Computed values

formula & symmetry & method & result \\
\hline
Cu2VO3(AsO4) & #8 & HSE06 & highest Cu on-site moment magnitude within atom-centered spheres 0.76 Bohr magnetons \\
KSrMnCl5 (potassium strontium manganese chloride) & #15 & HSE06 & highest Mn on-site moment magnitude within atom-centered spheres 4.35 Bohr magnetons \\
CsBaTiF6 (cesium barium titanium fluoride) & #74 & HSE06 & highest Ti on-site moment magnitude within atom-centered spheres 0.71 Bohr magnetons \\
Na4FeI6F & #216 & HSE06 & highest Fe on-site moment magnitude within atom-centered spheres 4.01 Bohr magnetons \\
MgIrO4 & P21/c & HSE06 & highest Ir on-site moment magnitude within atom-centered spheres 0.99 Bohr magnetons; highest O on-site moment magnitude within atom-centered spheres 0.38 Bohr magnetons \\
Li7Co3Mn2O12 & C2/m & HSE06 & highest Mn on-site moment magnitude within atom-centered spheres 2.62 Bohr magnetons \\
C8H12Cl2CuN6 & #14 & HSE06 & highest Cu on-site moment magnitude within atom-centered spheres 0.70 Bohr magnetons \\
Y7FeBr12 & P-1 & HSE06 & highest Fe on-site moment magnitude within atom-centered spheres 1.46 Bohr magnetons; highest Y on-site moment magnitude within atom-centered spheres 0.13 Bohr magnetons \\